First-principles data

trigonal Lu2SnCl2 in P-3m1 | DFT-HSE06 | computed SOC-corrected band gap 0.00 eV
cubic Pt7Ga in Fm-3m | DFT-r2SCAN | bare intraband plasma frequency ħω_p 5.32 eV | plasmonic quality factor −ε1/ε2 at 633 nm 0.66 | percentage of solar radiation absorbed by an opaque slab 26 % | luminous transmittance of a 10 nm thick film 20 % | average interband dielectric loss factor ε″ over the 800–2500 nm band 67
orthorhombic Sr2Au5Sn3 in Ibam, 119Sn Mössbauer spectrum | DFT-r2SCAN | site-averaged isomer shift δIS (CaSnO3 or SnO2 reference) 1.89 mm/s
tetragonal BaAu2S2 in I4_1/amd | r2SCAN+rVV10 | EFG Vzz (Ba) 2.17 ×10²¹ V/m² | η of the EFG at Ba 0.00 | magnitude of e²qQ/h at the Ba site 12.4 MHz | highest nuclear quadrupole resonance frequency of barium 6.20 MHz | EFG Vzz (S) -9.23 ×10²¹ V/m² | η of the EFG at S 0.11